Simulation summary

* YGaAl2N4 (space group P-42m), [110]–[001] shear strain: +1.8%: PBEsol effective mass of electrons 0.24 m_e
* Al6MoO12 (space group R-3): SCAN (remark: doubtful) effective mass of electrons 6.67 m_e
* 2H-copper gallium oxide, +1.5% biaxial strain parallel to (0001): PBEsol effective mass of electrons 0.45 m_e
* GeSi5C6 (space group P3m1), constrained to the SnSi5C6 lattice: PBEsol effective mass of electrons 0.45 m_e
* silicon dioxide (SiO2) (space group Pna21), +3% biaxial strain parallel to (001): vdW-DF2 effective mass of electrons 0.57 m_e; vs experiment: SiO2 (amorphous): electron mass 0.5 m_e (film, tunnelling effective mass, thermally grown thin oxide, Fowler-Nordheim tunnelling)
* lithium magnesium borate (LiMgBO3) (space group C2/c): LDA effective mass of electrons 0.54 m_e
* 2H-tungsten diselenide, -0.75% biaxial strain parallel to (0001): GFN1-xTB (tight binding) effective mass of electrons 0.52 m_e
* Mg2TiGeO6 (space group R3): PBEsol effective mass of electrons 1.36 m_e
* MgCd2Zn2S5 (space group R3m): PBE+D3(BJ) effective mass of electrons 0.16 m_e
* NaCl-type rubidium iodide: GLLB-SC effective mass of electrons 0.38 m_e; vs experiment: electron mass 0.72 m_e (polaron mass, cyclotron resonance)
* ZrSn2S6 (space group C2/m), -1.5% biaxial strain parallel to (001): rev-vdW-DF2 effective mass of electrons 0.69 m_e
* LaBiAl2O6 (space group P42/mcm), -1% biaxial strain parallel to (001): PBEsol effective mass of electrons 0.43 m_e
* lanthanum oxyselenide (La2O2Se) (space group P-3m1), uniaxially strained by +1% along [0001]: TPSS (remark: doubtful) effective mass of electrons 0.87 m_e
* lead selenite (PbSeO3), nanosheet, -1.5% in-plane biaxial strain: PBE (remark: doubtful) effective mass of electrons 0.92 m_e
* Ca4ZnO5 (space group I4/mmm), uniaxially strained by +1.6% along [001]: PBE effective mass of electrons 0.45 m_e
* CdZn4S5 (space group R3m): PBE effective mass of electrons 0.17 m_e
* NaH2AlCO5 (space group Imma), -2% uniaxial strain along [001]: PBEsol (remark: doubtful) effective mass of electrons 1.70 m_e
* cesium hexafluorostannate (Cs2SnF6) (space group P-3m1): PBE effective mass of electrons 0.66 m_e
* GeSi5N8 (space group Pm): GFN1-xTB (tight binding) effective mass of electrons 0.89 m_e
* Rb2AgTaS4 (space group Fddd): PBE (remark: doubtful) effective mass of electrons 1.97 m_e
* AlGa3O6 (space group Cm), uniaxially strained by +2% along [001]: PBE effective mass of electrons 0.26 m_e
* Sr3ZrTi2O9 (space group Cmmm): PBE+U effective mass of electrons 0.63 m_e
* Mg2CdZnO4 (space group P4mm): AM05 effective mass of electrons 0.23 m_e
* Ge2CO6 (space group C222): r2SCAN effective mass of electrons 0.48 m_e
* ZrSnS3Se (space group P3m1), -0.75% biaxial strain in the (0001) plane: rev-vdW-DF2 effective mass of electrons 0.52 m_e
* AlB7N8 (space group Cmm2): PBE+D3(BJ) (remark: doubtful) effective mass of electrons 0.79 m_e
* GeSnO4 (space group C2): mBJ effective mass of electrons 0.73 m_e
* Ge2SiN4 (space group Cc), -1.5% biaxial strain parallel to (100): LDA effective mass of electrons 0.37 m_e
* GeSi9 (space group I-4m2), uniaxially strained by +1.6% along [100]: PBEsol (remark: doubtful: the gap is so narrow that the bands may be inverted) effective mass of electrons 0.27 m_e
* Hf3ZrO8 (space group P-4m2), +1.6% biaxial strain parallel to (110): PBEsol effective mass of electrons 0.93 m_e
* W4S5Te3 (space group Cm), -2.4% biaxial strain in the (100) plane: PBE+D3(BJ) effective mass of electrons 0.45 m_e
* LiCaPbNbO6 (space group F-43m): PBEsol effective mass of electrons 0.30 m_e